First-principles data

[PBE+D3(BJ)] YNbSe₄ (space group P2/m): density of states within about 0.2 eV of the Fermi level = 0.185 states/eV per atom
[r2SCAN] alpha-AgF₂ (space group Pbca), nanosheet, 2-layer-thick film: density of states within about 0.2 eV of the Fermi level = 0.488 states/eV per atom
[PBE] rock-salt LaSe (space group Fm3̄m), (110) slab, 6.3 Å thick film: work function = 2.44 eV
[PBE] 4H-SiC (space group P6₃mc), (101̄0) slab, d_slab = 10.7 Å, hydrogen termination: ionization potential = 5.00 eV